Calculated properties

When monoclinic Ni3Pt2Si2 in C2/m is calculated with AM05, the theoretical energy gap is 0.00 eV.
We ran PBEsol on monoclinic silver metaborate (AgBO2) in C2/c and found that its theoretical energy gap is 1.73 eV.
We ran rev-vdW-DF2 on orthorhombic Cu3Ni in Pmmn and found that its theoretical energy gap is 0.00 eV. Measurements on Cu0.75Ni0.25 (alloy, Fm-3m) find a band gap of 0 eV (metallic, no gap).
We ran HISS on the (010) facet of monoclinic HgK2Te2 in C2/m (slab thickness = 10.6 Å) and found that its theoretical energy gap is 2.78 eV.